Calculated properties

At the B3LYP-D4/C-PCM level, HF-mediated Si–O bond scission in the SiGe model cluster Si(GeH3)3-OH in water (1 M etchant, 3 more waters treated explicitly, associative channel) (remark: this method missed its lab check) shows a Gibbs free energy increase at 25 °C between the two points that define the ωB97M-V barrier of 70.4 kJ mol⁻¹.

According to optB86b-vdW, a bilayer of H-MoSeTe (Te-Mo-Se from the bottom) on H-MoSeTe (Se-Mo-Te from the bottom) midway between AbA BaB and AbA CbC stacking (stacking sequence read from the bottom up, capital letters denote anions) (remark: not checked against measurements; sensitive to the choice of valence shells) has a total energy minus that of the AbA BaB stacking sequence of 40.88 meV per unit cell and an interlayer distance between facing atomic planes of 3.707 Å.

According to r2SCAN+rVV10, the reaction O-H* + Zr(NMe2)4 → O-Zr(NMe2)3* + HNMe2 (first ligand exchange) on hydroxylated m-HfO2(-111) (2.3 terminal OH, 2.3 bridging OH and 2.3 H2O per nm²) (cell cross-section 1.31 nm² parallel to the surface) (remark: not checked against measurements; other bonds change too) has an adsorption energy prior to reaction, negative for binding of -1.65 eV, an energy of the separated products relative to the separated reactants of -2.00 eV and an energy of reaction from isolated reactants to adsorbed products, before any product desorbs of -1.88 eV.

According to DD-r2SCAN, Tc on the Zr site (Tc_Zr) in monoclinic ZrO2 (net magnetization 2 μB (q = -3), 1 μB (q = -4), metastable geometry for q = -4) (remark: one charge is never the lowest (negative U); the spin is unsure) has a (3-/4-) CTL above the VBM of 5.84 eV and a (3-/4-) CTL below the CBM of 0.17 eV.

At the DFT (PBEsol) level, the band of the torsion of OH bonded to Si (one mode per cell) at the reacting site after the step Hf-O-H* + SiMe3(NMe2) → Hf-O-SiMe3* + HNMe2 (earlier: HfCl4 binds at O-H and loses Cl as HCl, then H2O replaces the grafted group's Cl with OH, releasing HCl (three times)) on α-cristobalite SiO2(101) with a single-silanol density of 4.9 nm⁻² (cell covering 1.6 square nanometres) (remark: not checked against measurements; another conformer than in r2SCAN+rVV10; a dipole slope is far from the other methods'; the product may have lower forms) shows an infrared band strength per cell for out-of-plane polarisation of 2.6 km/mol.

At the r2SCAN+rVV10 level, the reaction Si-C + H2S → Si-SH + H-C of one molecule with one Si-C bond in amorphous SiOCN network in which 11% of the atoms are hydrogen (simulation cell Si40O40N18C10H14) (one low-TS site: 2.03 Å Si–C bond, target Si with 1 O, 1 N and 2 C nearest neighbours, departing C with 4 Si nearest neighbours at angles of 99°, 115° and 116° to the bond) (remark: this method missed its lab check on reaction energies; the glass is a bond-switching model) shows an E(product) − E(empty glass) − E(free molecule) of 0.28 eV.

At the r2SCAN meta-GGA level, O-site N in amorphous Ga-Zn mixed oxide ([Ga]:[Zn] = 1:2) (site-averaged) (remark: a learned potential made the glass; not checked against measurements, and a related check on crystals missed; a single hole may be bound too weakly) shows a correlation energy U of 0.58 eV.

According to LAK on r2SCAN geometries, a Ga atom (bonded to 5 O; to 4 O without the defect; 3.82 Å from the defect) at interstitial H (charge -1; as H on metal; nearest metals Zn at 1.6 Å, Zn at 2.2 Å, Zn at 2.4 Å, Zn at 2.8 Å and Ga at 2.8 Å) in amorphous Ga-Zn-O with Ga:Zn = 1:1 (remark: such values missed their lab check; a learned potential made the glass; usually not the lowest form at this charge; includes a lasting rearrangement of the glass; the sign means little, as η is near 1) has a C_Q (e²qQ/h) of ⁷¹Ga of -14.1 MHz.

According to r2SCAN meta-GGA, vacancy-assisted Co migration in tetragonal MoSi2 in I4/mmm (on the Mo sublattice, in a pair with one Mo vacancy) (remark: not checked against measurements; may not be converged with the cell's size) has an impurity–vacancy binding energy (positive if attractive) of 0.17 eV.

According to r2SCAN+rVV10//rev-vdW-DF2, Ti(N(CH3)2)2Cl2 adsorbed on Al-terminated γ-TiAl(110) precovered with 3.7 N(CH3)2 per nm² (1.37 nm² of surface per periodic cell) (remark: the same calculation in rev-vdW-DF2 missed its lab check on clean surfaces; the slab's lower magnetic state isn't used) has an adsorbate binding energy (negative = attractive) of -0.64 eV.

According to rev-vdW-DF2, the band of the bend of OH bonded to two Al (the highest in wavenumber of 3 such; 2 modes per cell) at the reacting site after the step Ru(dmbd)(CO)3 → Ru(dmbd)(CO)2* + CO (dmbd = 2,3-dimethylbutadiene) on α-Al2O3(0001) (hydroxylated, bridging OH: 15.3 nm⁻²) (cell covering 1.4 square nanometres) (remark: such values missed their lab check in r2SCAN+rVV10; the product may have lower forms) has an intensity-weighted ⟨ν̃_harm⟩ of 901 cm-1.

According to r2SCAN on r2SCAN+rVV10 geometries, a C atom (in C2H3O; bonded to O and C, and to 3 Ta of the surface) of reacted acetic acid (split into C2H3O (on Ta), O (on Ta) and H (on Ta)) on bare θ-TaN(0001), ending in Ta (1.12 nm⁻² coverage) (remark: the surface is metastable, as it has a lower form; other products may be lower) has a net Bader charge of the carbon atom in the ground state of -0.31 e, a q_Bader(C) with the core hole (hole charge included) of -0.80 e and a core-hole-induced increase in the adsorbate's Bader electron count (overestimates CT) of 0.85.

According to HSE06 hybrid DFT, interstitial O in the SiO2/Si(111) interface region (bonded to 2 Si (charge 0) or 2 Si (charge -2), 0.7 Å into Si from interface 2) (remark: one site in one model; one charge is only metastable; its rebonding leaves an atom further out short of a bond; the defect moves or rebonds away from this site; its depth differs with its charge; this method missed its lab check; includes rebonding) has a mass-weighted atomic displacement on charge capture or emission, ΔQ (0/-2) of 18.3 amu^½ Å.

According to r2SCAN+rVV10, a zero-bias junction of FE Hf0.5Zr0.5O2(001) (Pca2_1) with N-terminated TiN(111) on both sides (8 cation planes thick, ordered alloy, rock-salt TiN strained to fit the film, abrupt single-domain model, polarization counted from cubic fluorite, with 1 O added for each outermost cation at its top interface, polarized toward the top interface, planes counted from the interface that the polarization points away from) (remark: not checked against measurements; an electrode reconstructed) has a layer-resolved density of states at EF for cation layer 1 of 0.00033 per eV per cation, a layer-resolved density of states at EF for cation layer 2 of 1.9e-05 per eV per cation, a layer-resolved density of states at EF for cation layer 3 of 1.2e-06 per eV per cation, a layer-resolved density of states at EF for cation layer 4 of 1.1e-07 per eV per cation, a layer-resolved density of states at EF for cation layer 5 of 2.3e-07 per eV per cation and a layer-resolved density of states at EF for cation layer 6 of 2.8e-06 per eV per cation.

At the ωB97X-D3(BJ) level, the transition state of the gas-phase abstraction Mo((CH3)3CN)2(N(CH3)2)2 + OH → Mo(CH3C(CH2)(CH3)N)((CH3)3CN)(N(CH3)2)2 + H2O (doublet pathway) shows an abs(ν_imag) of 1232 cm-1, an overall charge on the first reactant's atoms by Hirshfeld (stockholder) partitioning of 0.15 e and an α minus β electron population on the first reactant's atoms of 0.41.

At the HSE06 hybrid DFT level, Be on In's site next to Si on In's site in zinc-blende InP in F-43m (in its lowest form at each charge) shows a hydrostatic strain-induced shift in formation energy for charge state q = 0 at ΔV/V = -1.5% of -278 meV, a hydrostatic strain-induced shift in formation energy for charge state q = 0 at ΔV/V = +1.5% of 264 meV, an E_f(ε) − E_f(0) for charge state q = 0, biaxial strain ε = -2% in the (001) plane, most favorable orientation of -355 meV, an E_f(ε) − E_f(0) for charge state q = 0, biaxial strain ε = +2% in the (001) plane, most favorable orientation of 324 meV, an E_form(ε = -1%) − E_form(ε = 0), uniaxial σ ∥ [110], q = 0, lowest-energy orientation of -87 meV and an E_form(ε = +1%) − E_form(ε = 0), uniaxial σ ∥ [110], q = 0, lowest-energy orientation of 79 meV.

At the HSE06 hybrid DFT level, K on the Sc site (K_Sc) in bixbyite Sc2O3 (Wyckoff 8a site with 6 O neighbours, mean distance 2.12 Å, chemical potentials set to the elemental phases) (remark: a hybrid suits this metal reservoir poorly; not checked against measurements) shows a formation energy (charge -2, Fermi level at VBM) of 13.46 eV.

At the LAK on r2SCAN geometries level, a Zn atom (bonded to 4 O; 3.91 Å from the defect) at an O vacancy holding two H (charge +2; as one H on metal and a hydroxyl; the missing O was bonded to 1 In, 1 Ga and 2 Zn; nearest metals Zn at 1.9 Å, Zn at 2.0 Å, Ga at 2.2 Å, In at 2.4 Å and Ga at 3.5 Å) in a-InGaZnO (In:Ga:Zn = 1:4:1) (remark: such values missed their lab check; a learned potential made the glass; the structure isn't a minimum in HSE06) shows a ⁶⁷Zn quadrupole coupling C_Q (eQV_zz/h) of -26.5 MHz.

According to PBEsol ΔSCF on r2SCAN+rVV10 geometries, an Al atom (in CH3Al; bonded to C, and to 3 Co of the surface) of reacted AlHMe2 (split into CH3Al (on Co), H (on Co) and CH3 (on Co)) on pristine cobalt (0001) substrate (1.19 nm⁻² coverage) (remark: its lab check passed, but had no case like this; its calibration, in a metal, may not carry over; other products may be lower) has an Al 2p3/2 binding energy (referenced to the Fermi level, calibrated to one measured line) of 72.54 eV.

According to LAK on r2SCAN geometries, a Ga atom (bonded to 4 O; 3.60 Å from the defect) at an O vacancy (charge +2; the missing O was bonded to 3 Ga; nearest metals Ga at 1.9 Å, Ga at 2.2 Å, Ga at 2.9 Å, Ga at 3.0 Å and Ga at 3.2 Å) in amorphous form of Ga2O3 (remark: such values missed their lab check; a learned potential made the glass; includes a lasting rearrangement of the glass) has a C_Q (e²qQ/h) of ⁷¹Ga of 11.3 MHz.

At the scalar-relativistic ωB97M-V level, an isolated system of one neutral osmium atom and one neutral mercury atom (state: lowest found, energy reference: free atoms) (remark: not checked against measurements; lacks spin-orbit coupling, which matters here) shows a potential energy of interaction with the atoms 1.2 Å apart of 138.4 eV, a potential energy of interaction with the atoms 1.3 Å apart of 90.57 eV, a potential energy of interaction with the atoms 1.4 Å apart of 59.99 eV, a potential energy of interaction with the atoms 1.5 Å apart of 40.14 eV, a potential energy of interaction with the atoms 1.6 Å apart of 27.06 eV and a potential energy of interaction with the atoms 1.8 Å apart of 11.97 eV.

At the r2SCAN+rVV10//rev-vdW-DF2 level, the reaction Si2Cl6* → SiCl2SiCl3* + Cl* on Si-terminated C54-TiSi2(111) precovered with 3.3 (Cp) per nm² (1.82 nm² cell) (remark: the same calculation in rev-vdW-DF2 missed its lab check on clean surfaces' barriers; the barrier may be too high, as the path starts above the reactants' lowest state; the barrier may be too low, as DFT didn't follow the whole path) shows an Ea from the adsorbed reactant of 1.70 eV and a transition-state level on the energy profile, with the gas-phase reactant as zero of 1.12 eV.

At the r2SCAN molecular dynamics level, a recoiling N atom in BN (hexagonal BN structure, bonded to 3 B, 192-atom cell at 0 K, at r2SCAN+rVV10's lattice, kicked along [1 -0.27 -0.73 -0.74], 64° from pointing at a bonded neighbour, on a line that passes 0.7 Å from the B atom 4.0 Å ahead, one trajectory after a recoil of 29.7 eV) shows a t(E_pot,max) of 52.8 fs, a distance of the primary knock-on atom (PKA) from its initial position when the potential energy is highest of 2.67 Å, a shortest B-B interatomic distance in the supercell during the trajectory of 1.97 Å, a closest approach between any boron atom and any nitrogen atom in the cell of 1.19 Å and a shortest N-N interatomic distance in the supercell during the trajectory of 1.30 Å.

According to transition-state theory on RPBE//r2SCAN+rVV10, the reaction GeH4(g) + H* → GeH3* + H2(g) (exchange with a surface group; the molecule's Ge atom gives one of its own H atoms to the leaving group, and takes the surface's) at a surface N atom on AlN (000-1) surface, H-covered (top layer 75% H-covered, surface cell of 1.00 nm²) (remark: not checked against measurements; a lower path may exist) has a log10 of the gas-surface reaction rate per available site (s⁻¹) at a reactant partial pressure of 1 Torr and 1100 °C of -3.6, a log10 of the gas-surface reaction rate per available site (s⁻¹) at a reactant partial pressure of 1 Torr and 1350 °C of -1.9 and a log10 of the gas-surface reaction rate per available site (s⁻¹) at a reactant partial pressure of 1 Torr and 1600 °C of -0.6.

According to r2SCAN+rVV10, ZnO with dual cation substitution by Na (16.7%) and Y (16.7%) in the layered-hexagonal (h-BN-type) phase, layers held planar (0 GPa, Zn32Na8Y8O48 quasirandom supercell, single configuration) has a mean Bader charge on Zn atoms of 1.28 e, a mean Bader charge on Na atoms of 0.85 e, a mean Bader charge on Y atoms of 2.16 e and a mean Bader charge on O atoms of -1.36 e.

At the HSE06 (partly with r2SCAN force constants) + T-matrix level, interstitial H (H_i) in diamond cubic Si in Fd-3m (q = -1) (remark: not checked against measurements; from a small supercell, whose images affect the defect strongly) shows a lowest resonance frequency of phonon scattering from scattering phase shifts, sharp and broad resonances alike of 3.4 THz.

According to r2SCAN+rVV10//rev-vdW-DF2, H2O adsorbed on Rh(211) with an O precoverage of 7.5 nm⁻² (1.07 nm² of surface per periodic cell) (remark: the same calculation in rev-vdW-DF2 missed its lab check on clean surfaces; the slab's lower magnetic state isn't used) has an adsorbate binding energy (negative = attractive) of -0.69 eV and a coverage-induced change in adsorption energy from the clean surface (positive if weaker) of 0.11 eV.

According to harmonic transition-state theory on optB88-vdW//rev-vdW-DF2, the reaction Ru(tmm)(CO)3* → Ru(CH2C(CH)CH2)(CO)3* + H* on Al-terminated RuAl(100) precovered with 6.2 CH3 per nm² (1.61 nm² cell, tmm: trimethylenemethane) (remark: the same calculation in rev-vdW-DF2 missed its lab check on clean surfaces' barriers; the barrier may be too high, as the path starts above the reactants' lowest state; the barrier may be too low, as DFT didn't follow the whole path; may be too fast, as any rise to the separated fragments isn't counted) has a log10 kf(200 °C) in s⁻¹ of -4.0, a log10 kf(300 °C) in s⁻¹ of -1.0, a log10 kf(400 °C) in s⁻¹ of 1.2 and a log10 of the reactive sticking probability at 300 °C, assuming no blocking by the layer of -12.0.

According to r2SCAN with HSE06 band edges, Ti on the La site (Ti_La) in rhombohedral AlLaO3 in R-3c (remark: less sure for a partly filled d or f shell; r2SCAN misplaces the host's 4f levels; the host's gap may be too narrow; this method missed its lab check) has a (+/0) CTL above the VBM of 2.70 eV, a (+/0) CTL below the CBM of 2.62 eV, a (0/-) CTL above the VBM of 3.98 eV and a (0/-) CTL below the CBM of 1.34 eV.

At the ωB97M-V/SMD//B3LYP-D4 level, the third intermediate in the aqueous cleavage of the Si-N bond of Si(CH3)(NH2)2-NHSiH3 (a cluster model of SiCN) by water (helped by NH3) (3 further explicit waters, etchant at 1 mol/L, associative path; at this point: adduct) shows a Wiberg bond index of the Si–N bond to the leaving group of 0.42, an intrinsic atomic orbital partial charge on the central silicon atom of 1.66 e, a leaving-nitrogen IAO charge of -0.95 e and a Wiberg bond order (WBO) of the new silicon–oxygen bond of 0.74.

At the LDA on r2SCAN+rVV10 geometries level, a shorted capacitor of polar (Pca21) Hf0.5Zr0.5O2 (001) on Ti-ended TiN(111) and under Au(111) (8 cation planes thick, ordered alloy, rock-salt TiN and fcc Au strained to fit the film, abrupt single-domain model, polarization counted from cubic fluorite, at the bottom electrode) (remark: the same calculation in r2SCAN+rVV10 missed its lab check; an electrode reconstructed; includes any change in the interface's bonding) shows an n-type SBH difference between polarization states (away from minus toward the electrode) of 0.78 eV.

At the transition-state theory on r2SCAN+rVV10 level, one adsorbed Ir atom on an Au(100) substrate (remark: this method missed its lab check on barriers; the adatom is metastable, as it's lower once it enters or rearranges the surface; functionals disagree on its spin; the prefactor is assumed, and may be tenfold off) shows a per-path rate constant for adatom exchange with a surface atom at 25 °C of 1.2e+10 s⁻¹, a per-path rate constant for adatom exchange with a surface atom at 100 °C of 3.9e+10 s⁻¹ and a per-path rate constant for adatom exchange with a surface atom at 250 °C of 1.4e+11 s⁻¹.